First-principles data

Mn2Te3O8 (space group C2/c, No. 15) | r²SCAN+U | average electron effective mass 1.50 m_0
Cs3Pb2CuF9 (space group C2/m, No. 12) | r2SCAN | average electron effective mass 5.50 m_0
HfTcPtAl (space group F-43m, No. 216) | r2SCAN | average electron effective mass 0.18 m_0
Cs2CuBr3 (space group C2/c, No. 15) | r²SCAN+rVV10 | average electron effective mass 0.37 m_0
RbLiZnH4 (space group P21/m, No. 11) | r2SCAN | average electron effective mass 0.91 m_0
Al2RhBr8 (space group C2/m, No. 12) | r²SCAN+rVV10 | average electron effective mass 8.80 m_0
NH4In(C2O4)2·2H2O (space group P6222, No. 180) | r²SCAN+rVV10 | average electron effective mass 11.00 m_0
BeSnAsP (space group Cc, No. 9) | r2SCAN | average electron effective mass 0.35 m_0
Tl3UNp2Te6 (space group C2/m, No. 12) | r²SCAN+rVV10 | average electron effective mass 0.52 m_0
C16H26FeSe2Si2 (space group P-1, No. 2) | r²SCAN+rVV10 | average electron effective mass 12.00 m_0
Se3S2 (space group Cc, No. 9) | r²SCAN+rVV10 | average electron effective mass 1.10 m_0
Na2HgMnI6 (space group R3, No. 146) | r²SCAN+U+rVV10 | average electron effective mass 3.60 m_0
KNa2P3O6N3H3·2H2O (space group P-1) | r2SCAN | average electron effective mass 0.53 m_0
Rb2HfBr2F4 (space group I4/mmm, No. 139) | r²SCAN+rVV10 | average electron effective mass 6.20 m_0
CaFeInO4 (space group Cmcm, No. 63) | r²SCAN+U | average electron effective mass 0.50 m_0
CaPtIrO6 (space group P-31c) | r2SCAN | average electron effective mass 7.50 m_0